Computed values

Compound	Functional	Closest atomic contact across the interface [Å]	Interfacial dipole shift [eV]
monoclinic NbAs2(20-1) grown on rock-salt MgO(100)	r2SCAN+rVV10	3.09	0.83
MAX-phase Ti2AlN(0001) grown on trigonal HfSe2(0001)	r2SCAN+rVV10	2.48	-0.06